- orthorhombic Cu2GeSe3 (space group Imm2), (010) surface, 11.7 Å film: LDA DOS within ~0.2 eV of E_F 0.132 states/eV per atom
- Na2ZnO2 (space group P2_1/c), K_Na (site 1 of 2), 1-in-16 replacement: HSE06 theoretical maximum bandgap in the neighbourhood of the Fermi energy 3.092 eV, theoretical energy separation between the highest filled and lowest empty states 3.092 eV
- SbPS4 (space group C2221): HISS+SOC theoretical maximum bandgap in the neighbourhood of the Fermi energy 2.986 eV, theoretical energy separation between the highest filled and lowest empty states 2.986 eV
- Ti2MnFePt2Al2 (space group P-4m2): PBEsol unit-cell parameter a 4.235 Å, cell parameter along the c axis 5.996 Å
- InMnF3 (space group Ama2), (100) surface, 8.1 Å film: BEEF-vdW (remark: not the ground state; doubtful: it includes the strain energy of another functional's geometry) surface energy σ 0.2 J/m2
- TaPd (space group P4/mmm), (110) surface, 5.9 Å film: PBEsol surface energy σ 2.6 J/m2
- MnAu4Ag (space group P4/mmm): HSE06 (remark: not the ground state; doubtful: it includes the strain energy of another functional's geometry) formation energy from the elements -0.2 eV atom⁻¹
- Mg4In2N (space group I4_1/amd): MACE-MPA-0 (machine-learned potential) (remark: without LO-TO splitting) highest optical phonon frequency at Γ 400 cm^-1
- In2ZrSe3 (space group P2_1/m): r2SCAN+rVV10 formation energy from the elements -1.0 eV atom⁻¹
- SiSn (100) (space group C2), hydrogen-terminated film, 3.8 Å thick: HSE06 centre-to-centre vertical distance between the film's highest and lowest atoms other than hydrogen 3.351 Å, minimum interatomic distance excluding H atoms 2.335 Å
- Ba5La3S8 (space group R-3m): WC DOS within ~0.4 eV of E_F 0.330 states/eV per atom
- YbH2O2Cl (space group P21/m), (010) surface, 5.3 Å film: r2SCAN WF 7.1 eV
- HfPtSe2Te2, Pt_Hf^× in a sheet, simulation box of 36 atoms: HSE03 theoretical maximum bandgap in the neighbourhood of the Fermi energy 0.703 eV, theoretical energy separation between the highest filled and lowest empty states 0.703 eV
- AuSn5Sb4 (space group I4/mmm), neutral Sn interstitial, 30-atom cell, from the pure elements: vdW-DF2 (remark: doubtful: it includes the strain energy of another functional's geometry) defect formation enthalpy ΔH_f 2.7 eV
- tellurium dioxide (010) (space group Fdd2), 7.9 Å thick film: HSEsol+SOC (remark: doubtful: it includes the strain energy of another functional's geometry) surface energy σ 0.5 J/m2
- KLi6IrO6 (space group R-3m), V_O^×, 28-atom cell, chemical potentials of the pure elements: optB88-vdW (remark: doubtful: it includes the strain energy of another functional's geometry) defect formation enthalpy ΔH_f 4.3 eV
- Cs3Bi3S3TeSe2 (space group Cm): MACE-MPA-0 (machine-learned potential) isotropic aggregate V_S 1.674 km/s, Debye temperature from elastic constants 170.6 K
- Pb3SnO6 (space group R-3), (11-20) surface, 11.9 Å film: LDA ionization potential (IP) 5.5 eV
- Pd2Te3 (11-20) (space group R-3m), 4.0 Å thick film: r2SCAN surface energy σ 0.4 J/m2
- CaTiF6 (space group C2/m), (100) surface, 12.3 Å film: LDA electron affinity χ 4.9 eV
- Li2InGaSe4 (space group I-4), V_In^×, simulation box of 40 atoms: PBE0 (remark: doubtful) theoretical maximum bandgap in the neighbourhood of the Fermi energy 1.323 eV
- La2Ni4SbAs3 (space group P-4m2), Si_Sb, 1-in-4 replacement: r2SCAN unit-cell parameter a 4.266 Å, cell parameter along the c axis 9.638 Å, mean dopant–neighbour distance over the 4 closest atoms 2.325 Å, lattice volume change on a per-atom basis -1.617 %
- BaCa3Se4 (space group P6_3/mmc), V_Se^× (next to 3 Ba and 3 Ca), 48-atom cell, chemical potentials of the pure elements: r2SCAN defect formation enthalpy ΔH_f 5.1 eV
- face-centered cubic palladium: r2SCAN unit-cell parameter a 3.914 Å, theoretical density 11.79 g cm⁻³, mean nearest-neighbour (NN) spacing 2.767 Å, shortest interatomic distance 2.767 Å [experimental value: a = 3.89 Å (fcc, 298 K), density 12.02 g/cm³ (cubic, 293 K)]
- K2ZnO2 (space group Ibam), Li_i^×, 30-atom cell, chemical potentials of the pure elements: r2SCAN defect formation enthalpy ΔH_f 1.5 eV
- Pd4AuSn (space group C2/m): PET-OMAD-S (machine-learned potential) (remark: without LO-TO splitting) highest optical phonon frequency at Γ 200 cm^-1
- magnesium cyanamide (010) (space group Pnma), 4.9 Å thick film: r2SCAN+rVV10 electron affinity χ 1.7 eV
- MgLa2GeO6 (space group R-3), Cu_Mg, 1-in-4 replacement: HSE06 (remark: doubtful: it includes the strain energy of another functional's geometry) energy of substitution 5.0 eV
- antifluorite Mg2Ge (space group Fm-3m), (110) surface, 6.7 Å film: LDA (remark: doubtful: the k-points may have missed a band edge, or a crossing of bands) electron affinity χ 4.2 eV
- BaTaRhO6 (space group P312), Cl_O, 5.56% Cl doping: r2SCAN+rVV10 total magnetic moment per cell 5 μB, largest local magnetic moment (spin contribution) 0.966 μB
- potassium chromium disulfide (11-20) (space group P-3m1), 7.2 Å thick film: TPSS (remark: doubtful: it includes the strain energy of another functional's geometry) surface energy σ 0.5 J/m2
- BaPbHf2O6 (space group Amm2): r2SCAN unit-cell parameter a 8.309 Å, cell length b 5.872 Å, cell parameter along the c axis 5.928 Å